[LAK on r2SCAN geometries] amorphous InGaZnO4, O atom (neighbours Zn at 1.94 Å (which has 3 O), Ga at 1.97 Å (5 O), Zn at 2.10 Å (5 O), In at 2.20 Å (6 O); 3.04 Å from the defect) at an O vacancy with one H 3.5 Å away (charge 0; as H on metal; the missing O was bonded to 1 In, 1 Ga and 2 Zn; the metals nearest to the vacant site are Zn at 1.6 Å, Ga at 2.1 Å, Zn at 2.2 Å, Zn at 2.2 Å and Zn at 3.6 Å) (remark: a learned potential made the glass; this form is never the stable one in HSE06): s-channel spin population in the atom's projector augmented-wave sphere = 0.002 electrons, atomic p spin population (PAW sphere) = 0.036 electrons
[LAK on r2SCAN geometries] amorphous ternary oxide containing gallium and zinc in a mole ratio of 1 to 5, O atom (neighbours Ga at 1.82 Å (which has 3 O), Zn at 1.92 Å (4 O), Zn at 1.96 Å (4 O); 3.21 Å from the defect) at an O vacancy holding one H (charge 0; as H on metal; the missing O was bonded to 1 Ga and 2 Zn; nearest metals Zn at 1.6 Å, Ga at 1.9 Å, Zn at 1.9 Å, Zn at 3.1 Å and Zn at 3.5 Å) (remark: a learned potential made the glass; it may ionize in a larger cell; this form is never the stable one in HSE06): s-channel spin population in the atom's projector augmented-wave sphere = 0.006 electrons, atomic p spin population (PAW sphere) = 0.065 electrons
[r2SCAN] a-InGaZnO (In:Ga:Zn = 2:3:1), Ga atom (neighbours O at 1.80, 1.84, 1.87 and 1.90 Å; nearest metal In at 3.04 Å; 4.0 Å from the defect) at an O vacancy with one H 2.3 Å away (charge 0; as H on metal; the missing O was bonded to 2 In and 1 Ga; the metals nearest to the vacant site are Ga at 1.6 Å, In at 1.9 Å, In at 3.3 Å, In at 3.4 Å and Ga at 3.6 Å) (remark: a learned potential made the glass; this form is never the stable one in HSE06): s-channel spin population in the atom's projector augmented-wave sphere = 0.002 electrons, atomic p spin population (PAW sphere) = 0.002 electrons, n_d↑ − n_d↓ in the atom's PAW sphere = 0.001 electrons
[HSE06 on r2SCAN geometries] amorphous ternary oxide containing gallium and zinc in a mole ratio of 1 to 1, Zn atom (neighbours O at 1.90, 1.95 and 2.04 Å; nearest metal Ga at 2.68 Å; 2.38 Å from the defect) at an O vacancy (charge +1; the missing O was bonded to 2 Ga and 1 Zn; nearest metals Ga at 1.6 Å, Ga at 2.0 Å, Zn at 2.4 Å, Zn at 3.1 Å and Zn at 3.2 Å) (remark: a learned potential made the glass; this form is never the stable one in HSE06): s-channel spin population in the atom's projector augmented-wave sphere = 0.035 electrons, atomic p spin population (PAW sphere) = 0.055 electrons, n_d↑ − n_d↓ in the atom's PAW sphere = 0.019 electrons
[HSE06 on r2SCAN geometries] amorphous In-Ga-Zn oxide (In:Ga:Zn = 10:1:1), In atom (neighbours O at 2.11, 2.18, 2.28, 2.31, 2.35, 2.43 and 2.58 Å; nearest metal In at 3.03 Å; 4.6 Å from the defect) at an O vacancy (charge +1; the missing O was bonded to 2 In and 1 Ga; nearest metals In at 1.8 Å, In at 2.2 Å, Ga at 2.8 Å, In at 3.2 Å and In at 3.5 Å) (remark: a learned potential made the glass; it may ionize in a larger cell; this form is never the stable one in HSE06): s-channel spin population in the atom's projector augmented-wave sphere = 0.002 electrons, atomic p spin population (PAW sphere) = 0.000 electrons, n_d↑ − n_d↓ in the atom's PAW sphere = 0.000 electrons
[HSE06 on r2SCAN geometries] amorphous ternary oxide containing gallium and zinc in a mole ratio of 2 to 1, O atom (neighbours Ga at 1.86 Å (which has 5 O), Ga at 1.87 Å (4 O), Ga at 1.88 Å (3 O); 2.85 Å from the defect) at an O vacancy (charge +1; the missing O was bonded to 3 Ga; nearest metals Ga at 1.6 Å, Ga at 2.1 Å, Ga at 2.2 Å, Ga at 3.1 Å and Zn at 3.3 Å) (remark: a learned potential made the glass; this form is never the stable one in HSE06): s-channel spin population in the atom's projector augmented-wave sphere = 0.006 electrons, atomic p spin population (PAW sphere) = 0.051 electrons
[LAK on r2SCAN geometries] a-InGaZnO (In:Ga:Zn = 1:4:1), In atom (neighbours O at 2.02, 2.11, 2.13, 2.15 and 2.29 Å; nearest metal Ga at 2.91 Å; 5.43 Å from the defect) at an O vacancy holding one H (charge 0; as H on metal; the missing O was bonded to 1 In and 2 Ga; nearest metals Ga at 1.7 Å, Ga at 1.9 Å, In at 2.4 Å, Ga at 3.4 Å and Zn at 3.5 Å) (remark: a learned potential made the glass; it may ionize in a larger cell; this form is never the stable one in HSE06): s-channel spin population in the atom's projector augmented-wave sphere = 0.006 electrons, atomic p spin population (PAW sphere) = 0.001 electrons, n_d↑ − n_d↓ in the atom's PAW sphere = 0.001 electrons
[r2SCAN] amorphous Ga-Zn oxide (Ga:Zn = 5:1), Ga atom (neighbours O at 1.83, 1.94, 1.94, 1.95 and 2.07 Å; nearest metal Ga at 3.16 Å; 5.96 Å from the defect) at an O vacancy holding one H (charge 0; as H on metal; the missing O was bonded to 3 Ga; nearest metals Ga at 1.5 Å, Ga at 2.9 Å, Ga at 3.1 Å, Ga at 3.2 Å and Ga at 3.3 Å) (remark: a learned potential made the glass; this form is never the stable one in HSE06): s-channel spin population in the atom's projector augmented-wave sphere = 0.004 electrons, atomic p spin population (PAW sphere) = 0.004 electrons, n_d↑ − n_d↓ in the atom's PAW sphere = 0.002 electrons
[HSE06 on r2SCAN geometries] amorphous In-Ga-Zn oxide (In:Ga:Zn = 4:1:1), H atom (neighbours Zn at 1.75 Å (which has 4 O), Ga at 1.80 Å (4 O), In at 2.40 Å (4 O); nearest O at 2.52 and 2.55 Å) at an O vacancy with one H 3.5 Å away (charge 0; as H on metal; the missing O was bonded to 2 In, 1 Ga and 1 Zn; the metals nearest to the vacant site are Zn at 1.9 Å, In at 1.9 Å, Zn at 2.7 Å, In at 2.7 Å and In at 3.5 Å) (remark: a learned potential made the glass; it may ionize in a larger cell; this form is never the stable one in HSE06): s-channel spin population in the atom's projector augmented-wave sphere = 0.009 electrons
[LAK on r2SCAN geometries] a-InGaZnO (In:Ga:Zn = 1:3:6), In atom (neighbours O at 2.09, 2.10, 2.12, 2.17 and 2.24 Å; nearest metal Zn at 3.07 Å; 3.22 Å from the defect) at an O vacancy with one H 2.8 Å away (charge 0; as H on metal; the missing O was bonded to 2 In, 1 Ga and 1 Zn; the metals nearest to the vacant site are In at 1.2 Å, Zn at 1.9 Å, Ga at 2.5 Å, In at 3.2 Å and Zn at 3.4 Å) (remark: a learned potential made the glass; it may ionize in a larger cell; this form is never the stable one in HSE06): s-channel spin population in the atom's projector augmented-wave sphere = 0.002 electrons, atomic p spin population (PAW sphere) = -0.001 electrons, n_d↑ − n_d↓ in the atom's PAW sphere = 0.000 electrons
[HSE06 on r2SCAN geometries] a-InGaZnO (In:Ga:Zn = 3:1:1), In atom (neighbours O at 2.08, 2.13, 2.13, 2.14 and 2.26 Å; nearest metal Zn at 3.15 Å; 5.05 Å from the defect) at an O vacancy holding one H (charge 0; as H on metal; the missing O was bonded to 2 In and 1 Zn; nearest metals In at 1.9 Å, Zn at 2.0 Å, In at 2.5 Å, Ga at 3.3 Å and In at 3.5 Å) (remark: a learned potential made the glass; it may ionize in a larger cell; this form is never the stable one in HSE06): s-channel spin population in the atom's projector augmented-wave sphere = 0.003 electrons, atomic p spin population (PAW sphere) = 0.001 electrons, n_d↑ − n_d↓ in the atom's PAW sphere = 0.000 electrons
[HSE06 on r2SCAN geometries] a-InGaZnO (In:Ga:Zn = 4:2:3), O atom (neighbours Ga at 1.84 Å (which has 4 O), Zn at 1.97 Å (4 O), In at 2.19 Å (5 O); 3.22 Å from the defect) at an O vacancy holding one H (charge 0; as H on metal; the missing O was bonded to 2 In and 2 Zn; nearest metals In at 1.9 Å, Zn at 2.2 Å, In at 2.3 Å, Zn at 2.3 Å and In at 3.3 Å) (remark: a learned potential made the glass; this form is never the stable one in HSE06): s-channel spin population in the atom's projector augmented-wave sphere = 0.010 electrons, atomic p spin population (PAW sphere) = 0.070 electrons